Calculated properties

| compound | symmetry | system | functional | IP [eV] |
|---|---|---|---|---|
| AgSbSeTe | P3m1 | (11-20) facet, film 4.2 angstroms in thickness | DFT-PBE | 5.08 |